{"compound": "cubic MgRh₄Sr", "space_group": "F-43m, #216", "method": "PET-OMAD-S (machine-learned potential)", "bulk modulus K [GPa]": 147}